First-principles data

formula; system; functional; remark; shortest O_ads–Cu_surf bond distance [Å]; largest O-H bond length change, adsorbed minus free molecule [Å]; maximum adsorption-induced O–O bond length change [Å]
H₂O₂ on clean Cu(111); coverage 1.14 per nm², intact; r²SCAN+rVV10; at best metastable, as a reacted form is lower in r2SCAN+rVV10; 2.17; 0.017; 0.009